Calculated properties

With DFT-r2SCAN, we obtain for the (110) Co₂AlSi surface (space group Fm3̄m, No. 225) (3.9 Å thin film) (remark: doubtful) a surface energy of 1.94 J/m2. With MS2, we obtain for the (110) Cd₂OS surface (space group I4̄2d, No. 122) (7.7 Å thin film) an electron affinity of 4.64 eV. Calculations on neutral antisite La on the Ru sublattice (La_Ru) in SrCa₂LaRu (space group P4/mmm, No. 123) (simulation box of 30 atoms) with DFT-HSE06 yield a density of states within about 0.4 eV of the Fermi level of 0.697 states/eV per atom. Calculations on the (010) KHO surface (space group P2₁/c, No. 14) (5.9 Å thin film) with optB88-vdW yield an electron affinity of 0.39 eV.